HSE06 hybrid DFT run on Ge2Sb4S3Te5 (space group Cm), neutral tellurium-site vacancy (site 4 of 5), 42-site supercell, all Δμ = 0 relative to the elemental phases (remark: doubtful: it includes the strain energy of another functional's geometry) finished: defect formation energy = 1.2 eV